DFT results

Crystal & Space group & Case & Functional & Remark & Result \\
\hline
W2O3 & R-3c, No. 167 & - & DFT-PBEsol & - & mean density of states in a window of roughly ±0.4 eV centred on EF 0.117 states/eV per atom; highest zone-center phonon frequency of the computed cell 725.5 cm-1 \\
La2CuAgPt4Zn4 & P2/m, No. 10 & - & DFT-r2SCAN & - & mean density of states in a window of roughly ±0.4 eV centred on EF 0.417 states/eV per atom; highest zone-center phonon frequency of the computed cell 261.7 cm-1; ΔE_mix vs. Cccm LaAgPt2Zn2 and Cccm LaCuPt2Zn2 0.025 meV per atom \\
Ni6Au3Zn2Cu & C2/m, No. 12 & - & HISS & doubtful: the cell isn't fully relaxed & mean density of states in a window of roughly ±0.4 eV centred on EF 0.235 states/eV per atom; spin polarization near the Fermi level -10.71 %; maximum atom-resolved spin moment 1.012 Bohr magnetons; ΔE_mix vs. P4/mmm Ni2AuZn and P4/mmm Ni2AuCu 9.673 meV per atom \\
Mg2LaCuP3 & P63/mmc, No. 194 & - & r²SCAN+SOC & - & mean density of states in a window of roughly ±0.4 eV centred on EF 0.366 states/eV per atom \\
IrRhPt10 & I4/mmm, No. 139 & at a pressure of 3 GPa & DFT-r2SCAN & - & mean density of states in a window of roughly ±0.4 eV centred on EF 1.407 states/eV per atom \\
Ta4Pd5Pt & Cmmm, No. 65 & - & DFT-r2SCAN & - & mean density of states in a window of roughly ±0.4 eV centred on EF 0.632 states/eV per atom; highest zone-center phonon frequency of the computed cell 202.3 cm-1; ΔE_mix vs. I4/mmm Ta2Pd3 and I4/mmm Ta2Pt3 -29.09 meV per atom \\
ZrTaSe4 & C2/m, No. 12 & - & vdW-DF-cx & - & mean density of states in a window of roughly ±0.4 eV centred on EF 0.390 states/eV per atom \\
Zr3Ti6CN2 & C2/m, No. 12 & - & DFT-PBEsol & - & mean density of states in a window of roughly ±0.4 eV centred on EF 0.718 states/eV per atom \\
Ag6TeSe6 & R-3m, No. 166 & - & DFT-r2SCAN & - & mean density of states in a window of roughly ±0.4 eV centred on EF 0.426 states/eV per atom \\
Y3HfAl8 & P3m1, No. 156 & - & AM05 & - & mean density of states in a window of roughly ±0.4 eV centred on EF 0.512 states/eV per atom \\
TiSn3Se8 & P2/m & - & DFT-r2SCAN & - & mean density of states in a window of roughly ±0.4 eV centred on EF 0.248 states/eV per atom \\
Zr8AgAuIn2 & C2/m, No. 12 & +2% (001) biaxial strain & optB86b-vdW & - & mean density of states in a window of roughly ±0.4 eV centred on EF 1.009 states/eV per atom \\
BaTaO3 & Pm-3m, No. 221 & - & DFT-r2SCAN & - & mean density of states in a window of roughly ±0.4 eV centred on EF 0.236 states/eV per atom; polycrystalline shear modulus in the Voigt-Reuss-Hill approximation 99.66 GPa; Young's modulus (Voigt–Reuss–Hill average) 255.7 GPa; stiffness matrix element C11 373.8 GPa; stiffness matrix element C12 107.4 GPa; stiffness matrix element C44 81.97 GPa \\
CuSnO3 & Pnma, No. 62 & - & TASK & - & mean density of states in a window of roughly ±0.4 eV centred on EF 0.358 states/eV per atom; spin polarization near the Fermi level -95.64 %; maximum atom-resolved spin moment 0.665 Bohr magnetons \\
B2 VRu & - & - & BLYP & - & mean density of states in a window of roughly ±0.4 eV centred on EF 1.874 states/eV per atom \\
Zr2Ti & I4/mmm, No. 139 & - & DFT-PBEsol & - & mean density of states in a window of roughly ±0.4 eV centred on EF 1.660 states/eV per atom; direction-averaged ωp 5.163 eV; Drude plasma frequency for light polarized in the basal plane 4.983 eV; Drude plasma energy ħω_p along the c axis 5.505 eV; orientationally averaged ρλ figure of merit 7.176 10⁻¹⁶ Ω m²; basal-plane resistivity scaling figure of merit (ρ0λ) 7.586 10⁻¹⁶ Ω m² \\
HfTaN & P4/nmm & - & optB86b-vdW & - & mean density of states in a window of roughly ±0.4 eV centred on EF 0.461 states/eV per atom \\
Y2Co4SiGeAs2 & Amm2, No. 38 & - & DFT-r2SCAN & - & mean density of states in a window of roughly ±0.4 eV centred on EF 0.490 states/eV per atom; spin polarization near the Fermi level 2.18 %; highest zone-center phonon frequency of the computed cell 388.2 cm-1; maximum atom-resolved spin moment 0.839 Bohr magnetons; ΔE_mix vs. I4mm YCo2SiAs and I4mm YCo2GeAs -0.570 meV per atom \\
NbCo5 & Cmmm & - & DFT-HSE06 & doubtful: the cell isn't fully relaxed & mean density of states in a window of roughly ±0.4 eV centred on EF 0.406 states/eV per atom; spin polarization near the Fermi level 3.02 %; maximum atom-resolved spin moment 2.048 Bohr magnetons \\
Pt2AlGe & Pmc21 & - & rMS-RPBEl & - & mean density of states in a window of roughly ±0.4 eV centred on EF 0.246 states/eV per atom \\
ZrNbGe & P4/nmm & - & DFT-r2SCAN & - & mean density of states in a window of roughly ±0.4 eV centred on EF 0.446 states/eV per atom; highest zone-center phonon frequency of the computed cell 286.5 cm-1 \\
SrMgAuGe2 & I-4m2, No. 119 & - & BLYP & - & mean density of states in a window of roughly ±0.4 eV centred on EF 0.240 states/eV per atom \\
Ti3CoIr2Al6 & Cmmm & - & DFT-PBEsol & doubtful: it relaxed to a cell whose proportions differ from the given one's by over 8% & mean density of states in a window of roughly ±0.4 eV centred on EF 0.665 states/eV per atom; polycrystalline shear modulus in the Voigt-Reuss-Hill approximation 87.64 GPa; Young's modulus (Voigt–Reuss–Hill average) 221.1 GPa; highest zone-center phonon frequency of the computed cell 378.3 cm-1; ΔE_mix vs. P4/mmm TiCoAl2 and P4/mmm TiIrAl2 2.403 meV per atom; Poisson's ratio from the Hill-averaged bulk and shear moduli 0.262 \\
Sn5Ge4Pb3 & Cm, No. 8 & - & r²SCAN+SOC & - & mean density of states in a window of roughly ±0.4 eV centred on EF 0.177 states/eV per atom \\
LiPd2Ni9 & P-3m1, No. 164 & - & r²SCAN+SOC & - & mean density of states in a window of roughly ±0.4 eV centred on EF 0.900 states/eV per atom; maximum atom-resolved spin moment 0.751 Bohr magnetons; maximum absolute local orbital moment 0.050 Bohr magnetons \\
Y3PSe2 & C2/m & - & DFT-r2SCAN & - & mean density of states in a window of roughly ±0.4 eV centred on EF 0.401 states/eV per atom \\
Y2Ag2Te & Amm2, No. 38 & - & AM05 & - & mean density of states in a window of roughly ±0.4 eV centred on EF 0.864 states/eV per atom \\
Ti4SnGeAs2Te4 & I-42m & at 4.5 GPa & BEEF-vdW & - & mean density of states in a window of roughly ±0.4 eV centred on EF 0.566 states/eV per atom \\
Pt10SnGe & P-1, No. 2 & - & DFT-PBEsol & - & mean density of states in a window of roughly ±0.4 eV centred on EF 0.806 states/eV per atom; polycrystalline shear modulus in the Voigt-Reuss-Hill approximation 37.45 GPa; Young's modulus (Voigt–Reuss–Hill average) 106.9 GPa; highest zone-center phonon frequency of the computed cell 194.8 cm-1; ΔE_mix vs. C2/m Pt5Ge and C2/m Pt5Sn 13.05 meV per atom; Poisson's ratio from the Hill-averaged bulk and shear moduli 0.427 \\
NiCu4In & P6/mmm, No. 191 & - & DFT-HSE06 & - & mean density of states in a window of roughly ±0.4 eV centred on EF 0.303 states/eV per atom \\
hcp Fe & P63/mmc, No. 194 & - & TASK & - & mean density of states in a window of roughly ±0.4 eV centred on EF 1.191 states/eV per atom \\
YTi3Al8 & R3m & - & DFT-HSE06 & - & mean density of states in a window of roughly ±0.4 eV centred on EF 0.344 states/eV per atom \\